First-principles data

InBiSe2 [R3m], (11-20) surface, 8.4 Å film
functional: HSE06 hybrid DFT
surface formation energy: 0.2 J/m2

Zn₂CaSrSi₂ [P-3m1, No. 164], (11-20)-oriented surface, 8.4 Å film
functional: r2SCAN meta-GGA
surface formation energy: 1.1 J/m2

HfZrCoNi [Amm2], (110) surface, 3.8 Å film
functional: HSE06 hybrid DFT
remark: doubtful: it includes the strain energy of another functional's geometry
surface formation energy: 2.0 J/m2

Zn₃Ag₂Au₆ [C2/m, No. 12], (001)-oriented surface, 10.3 Å film
functional: r²SCAN+D4+SOC
surface formation energy: 1.5 J/m2

BiTi₃ [I4/mcm, No. 140], (101)-oriented surface, 11.8 Å film
functional: BEEF-vdW
remark: doubtful: it includes the strain energy of another functional's geometry
surface formation energy: 1.3 J/m2

AuCu [Pm-3m], (110) surface, 4.3 Å film
functional: DFT (PBEsol)
surface formation energy: 1.3 J/m2

CuRh₅ [C2/m, No. 12], (110)-oriented surface, 10.2 Å film
functional: vdW-DF-C09
remark: doubtful: it includes the strain energy of another functional's geometry
surface formation energy: 3.2 J/m2

Au₄HfSc [P4/mmm, No. 123], (110)-oriented surface, 9.9 Å film
functional: DFT (PBEsol)
surface formation energy: 1.4 J/m2

MnP-type IrSi [Pnma], (110) surface, 7.0 Å film
functional: SOGGA
remark: doubtful: it includes the strain energy of another functional's geometry
surface formation energy: 2.5 J/m2

MgRhSb [F-43m], (110) surface, 13.1 Å film
functional: HISS
remark: doubtful: it includes the strain energy of another functional's geometry
surface formation energy: 1.0 J/m2

ScGe₃ [Cmcm, No. 63], (001)-oriented surface, 3.8 Å film
functional: DFT (PBEsol)
surface formation energy: 1.0 J/m2

AgAlSe₂ (silver aluminum selenide) [R-3m, No. 166], (10-10)-oriented surface, 6.4 Å film
functional: WC
remark: doubtful: it includes the strain energy of another functional's geometry
surface formation energy: 0.2 J/m2

GaV₄MgC₂ [P-6m2, No. 187], (11-20)-oriented surface, 7.3 Å film
functional: HSE06 hybrid DFT
remark: doubtful: it includes the strain energy of another functional's geometry
surface formation energy: 2.6 J/m2

Bi₂MgSr₂ [Cmc2₁, No. 36], (110)-oriented surface, 18.8 Å film
functional: r2SCAN meta-GGA
surface formation energy: 0.8 J/m2

NaO (sodium peroxide) [Immm, No. 71], (100)-oriented surface, 12.5 Å film
functional: rev-vdW-DF2
remark: doubtful: it includes the strain energy of another functional's geometry
surface formation energy: 0.7 J/m2

CuCo₂Ti₃ [P-3m1, No. 164], (10-10)-oriented surface, 14.5 Å film
functional: SevenNet-l3i5 (machine-learned potential)
surface formation energy: 1.7 J/m2